We ran harmonic transition-state theory on optB88-vdW//rev-vdW-DF2 on the reaction HCOOH* → HCOO* + H* on Mo(321) precovered with 3.0 (CH3)3CN per nm² (1.67 nm² cell) (remark: the same calculation in rev-vdW-DF2 missed its lab check on clean surfaces' barriers; the layer has a lower arrangement that the search missed; counts from the reactant's rearranged layer; the search may have missed a lower arrangement of the layer; any barrier to entering the layer is left out) and found that its log10 of the reactive uptake coefficient at 300 °C, excluding site blocking by the layer is 0.0.